Simulation summary

| formula | space group | case | functional | remark | result |
|---|---|---|---|---|---|
| alpha-quartz SiO₂ | - | oxygen divacancy (V_O–V_O) | PBE0 | v_O–v_O(+4) may not be converged; v_O–v_O(+2) may not be converged | charge-state transition level (2+/4+) referenced to the VBM 2.69 eV |
| MgZnO2 | Pmc21 | Al on Zn's site | HSE06 | - | charge-state transition level (0/1+) referenced to the VBM 3.77 eV; charge-state transition level (0/1+) under the CBM 0.08 eV |
| palmierite-type Ba₃(PO₄)₂ | - | substitutional fluorine impurity at the oxygen site, Wyckoff position 6c at (0, 0, 0.33) | r²SCAN with HSE06 band edges | - | charge-state transition level (1−/1+) referenced to the VBM 4.71 eV; charge-state transition level (1−/1+) under the CBM 2.29 eV |
| La₂SiO₅ | C2/c, #15 | oxygen vacancy, crystallographic site 8f, atomic coordinates (0.02, 0.09, 0.89) | HSE06 | further charges may be stable | charge-state transition level (1+/2+) referenced to the VBM 3.91 eV; charge-state transition level (1+/2+) under the CBM 2.38 eV; charge-state transition level (0/1+) referenced to the VBM 4.87 eV; charge-state transition level (0/1+) under the CBM 1.41 eV; charge-state transition level (1−/0) referenced to the VBM 5.94 eV; charge-state transition level (1−/0) under the CBM 0.34 eV |
| Zr₃SiO₈ | I4̄2m, #121 | substitutional aluminum impurity at the zirconium site, 4d site at (0, 0.5, 0.25) | r²SCAN with HSE06 band edges | - | charge-state transition level (1−/0) referenced to the VBM 0.89 eV; charge-state transition level (1−/0) under the CBM 4.76 eV |
| sodium silicide (NaSi) | C2/c, #15 | hydrogen interstitial | HSE06 | further charges may be stable | charge-state transition level (1−/1+) referenced to the VBM 1.10 eV; charge-state transition level (1−/1+) under the CBM 0.58 eV |
| zirconium selenide (ZrSe₃) | P2₁/m, #11 | substitutional nitrogen impurity at the selenium site, Wyck. 2e, frac. coords [0.61, 0.25, 0.83] | r²SCAN+rVV10 with HSE06 band edges | - | charge-state transition level (1−/0) referenced to the VBM 0.40 eV; charge-state transition level (1−/0) under the CBM 0.64 eV |
| cation-ordered rock-salt Li₃NbO₄ | - | niobium-on-lithium antisite | HSE06 | - | charge-state transition level (3+/4+) referenced to the VBM 3.02 eV; charge-state transition level (3+/4+) under the CBM 2.62 eV; charge-state transition level (2+/3+) referenced to the VBM 3.18 eV; charge-state transition level (2+/3+) under the CBM 2.46 eV; charge-state transition level (1+/2+) referenced to the VBM 3.99 eV; charge-state transition level (1+/2+) under the CBM 1.65 eV |
| Cs2SO4 | Pnma | Cl on O's site, site 4c at 0.44 0.25 0.59 | HSE06 | - | charge-state transition level (0/1+) referenced to the VBM 3.25 eV; charge-state transition level (0/1+) under the CBM 3.77 eV; charge-state transition level (1−/0) referenced to the VBM 3.55 eV; charge-state transition level (1−/0) under the CBM 3.47 eV |
| AlPS4 | P-42c | interstitial H | r²SCAN+rVV10 with HSE06 band edges | further charges may be stable | charge-state transition level (1−/1+) referenced to the VBM 1.91 eV; charge-state transition level (1−/1+) under the CBM 1.81 eV |
| AgInTeS | Cc, #9 | substitutional samarium impurity at the silver site | r²SCAN+rVV10 with HSE06 band edges | further charges may be stable; 4f levels left out | charge-state transition level (0/2+) referenced to the VBM 0.97 eV; charge-state transition level (0/2+) under the CBM 0.18 eV |
| ordered Ge₀.₅Si₀.₅O₂ | P3₁21, #152 | substitutional aluminum impurity at the silicon site | r²SCAN with HSE06 band edges | further charges may be stable | charge-state transition level (1−/0) referenced to the VBM 2.38 eV; charge-state transition level (1−/0) under the CBM 4.12 eV |
| Mg6Se5S | C2/m | Li on Mg's site, site 8j at 0.24 0.34 0.75 | DD-RSH-CAM | further charges may be stable | charge-state transition level (1−/0) referenced to the VBM 0.14 eV; charge-state transition level (1−/0) under the CBM 3.10 eV |
| wadsleyite (Mg₂SiO₄) | - | substitutional nitrogen impurity at the oxygen site, Wyckoff site 8h, x = 0, y = 0.01, z = 0.26 | HSE06 | - | charge-state transition level (0/1+) referenced to the VBM 1.25 eV; charge-state transition level (0/1+) under the CBM 5.38 eV; charge-state transition level (1−/0) referenced to the VBM 2.88 eV; charge-state transition level (1−/0) under the CBM 3.75 eV |
| alpha-Al2O3 | R-3c | Cl on O's site next to Y on Al's site | PBE0 | - | charge-state transition level (1+/2+) referenced to the VBM 0.66 eV |
| Ti2Ni2AlBi | I-42d | O on Bi's site | r²SCAN with HSE06 band edges | - | charge-state transition level (0/1+) referenced to the VBM 0.43 eV; charge-state transition level (0/1+) under the CBM 0.23 eV; charge-state transition level (1−/0) referenced to the VBM 0.56 eV; charge-state transition level (1−/0) under the CBM 0.10 eV; charge-state transition level (2−/1−) referenced to the VBM 0.63 eV; charge-state transition level (2−/1−) under the CBM 0.03 eV |
| CuAu-type In₀.₅Ga₀.₅P | - | substitutional carbon impurity at the phosphorus site | HSE06 | - | charge-state transition level (1−/0) referenced to the VBM 0.04 eV; charge-state transition level (1−/0) under the CBM 1.72 eV |
| ferroelectric orthorhombic ZrO₂ | - | substitutional gold impurity at the zirconium site | r²SCAN with HSE06 band edges | - | charge-state transition level (0/1+) referenced to the VBM 1.41 eV; charge-state transition level (0/1+) under the CBM 4.09 eV; charge-state transition level (1−/0) referenced to the VBM 1.59 eV; charge-state transition level (1−/0) under the CBM 3.91 eV; charge-state transition level (2−/1−) referenced to the VBM 2.98 eV; charge-state transition level (2−/1−) under the CBM 2.51 eV |
| CdInAsS | R3m | C on As's site | DD-RSH-CAM | - | charge-state transition level (1−/0) referenced to the VBM 0.04 eV; charge-state transition level (1−/0) under the CBM 1.06 eV |
| lanthanum magnesium nickel oxide (La₂MgNiO₆) | R3̄, #148 | substitutional erbium impurity at the lanthanum site | HSE06 | 4f levels left out | charge-state transition level (0/2+) referenced to the VBM 0.33 eV; charge-state transition level (0/2+) under the CBM 2.35 eV |
| perovskite LaInO₃ | - | lanthanum-on-indium antisite | DD-RSH-CAM | further charges may be stable | charge-state transition level (0/2+) referenced to the VBM 0.93 eV; charge-state transition level (0/2+) under the CBM 4.35 eV |
| ordered Hf₀.₈₇₅Zr₀.₁₂₅O₂ | P1, #1 | substitutional erbium impurity at the zirconium site | HSE06 | 4f levels left out | charge-state transition level (1−/1+) referenced to the VBM 0.72 eV; charge-state transition level (1−/1+) under the CBM 5.18 eV |
| Zn3WN4 | Pmn21 | Al on Zn's site, site 4b at 0.25 0.33 0.5 | HSE06 | further charges may be stable | charge-state transition level (0/1+) referenced to the VBM 3.42 eV; charge-state transition level (0/1+) under the CBM 0.43 eV |
| Ag₂CdSiTe₂Se₂ | C2, #5 | substitutional nitrogen impurity at the tellurium site | HSE06 | - | charge-state transition level (1−/0) referenced to the VBM 0.07 eV; charge-state transition level (1−/0) under the CBM 1.26 eV |
| bismuth tantalum oxide (BiTa₇O₁₉) | P6̄c2, #188 | tantalum-on-bismuth antisite | r²SCAN with HSE06 band edges | - | charge-state transition level (1+/2+) referenced to the VBM 3.53 eV; charge-state transition level (1+/2+) under the CBM 0.88 eV; charge-state transition level (0/1+) referenced to the VBM 4.35 eV; charge-state transition level (0/1+) under the CBM 0.07 eV |
| Cu2TiTe3 | C2/m | F on Te's site, site 4i at 0.42 0 0.64 | r²SCAN with HSE06 band edges | - | charge-state transition level (0/1+) referenced to the VBM 0.14 eV; charge-state transition level (0/1+) under the CBM 0.25 eV |
| silver niobium sulfide (Ag₃NbS₄) | P4̄3m, #215 | substitutional chlorine impurity at the sulfur site | r²SCAN+rVV10 with HSE06 band edges | - | charge-state transition level (0/1+) referenced to the VBM 1.38 eV; charge-state transition level (0/1+) under the CBM 1.18 eV; charge-state transition level (1−/0) referenced to the VBM 1.61 eV; charge-state transition level (1−/0) under the CBM 0.94 eV |
| PtSiSb | Pbca, #61 | substitutional tin impurity at the antimony site | r²SCAN with HSE06 band edges | - | charge-state transition level (1−/0) referenced to the VBM 0.00 eV; charge-state transition level (1−/0) under the CBM 0.38 eV |
| ordered CdTe₀.₅Se₀.₅ | P4̄m2, #115 | substitutional indium impurity at the cadmium site | HSE06 | - | charge-state transition level (0/1+) referenced to the VBM 1.34 eV; charge-state transition level (0/1+) under the CBM 0.01 eV |
| chalcopyrite AgGaS2 | I-42d | Co on Ga's site | r²SCAN with HSE06 band edges | - | charge-state transition level (1−/0) referenced to the VBM 0.89 eV; charge-state transition level (1−/0) under the CBM 1.36 eV |
| strontium aluminum oxide (Sr₂Al₂O₅) | Ima2, #46 | substitutional chlorine impurity at the oxygen site, Wyckoff position 8c at (0.14, 0.05, 0.49) | HSE06 | - | charge-state transition level (0/1+) referenced to the VBM 4.08 eV; charge-state transition level (0/1+) under the CBM 0.49 eV; charge-state transition level (1−/0) referenced to the VBM 4.13 eV; charge-state transition level (1−/0) under the CBM 0.44 eV |
| C | Fd-3m | interstitial Cl | DD-RSH-CAM | - | charge-state transition level (0/1+) referenced to the VBM 2.17 eV; charge-state transition level (0/1+) under the CBM 3.41 eV; charge-state transition level (1−/0) referenced to the VBM 3.24 eV; charge-state transition level (1−/0) under the CBM 2.34 eV |